Simulation summary

| Crystal | Symmetry | Case | Theory | Result |
|---|---|---|---|---|
| 4H-SiC | P6_3mc, no. 186 | complex formed by the carbon self-interstitial and a magnesium-on-silicon substitution, 4H, k site of the Si sublattice, charge state +1 with S = 1/2, near-Cs symmetry | HSE06 | N↑ − N↓ summed over all C atoms 0.79 electrons; N↑ − N↓ summed over all Mg atoms 0.02 electrons; N↑ − N↓ summed over all Si atoms 0.18 electrons |
| C | Fd-3m | Nb on C's site, charge 0, spin 1/2, about D2d symmetry | HSE06 | N↑ − N↓ summed over all C atoms 0.32 electrons; N↑ − N↓ summed over all Nb atoms 0.67 electrons |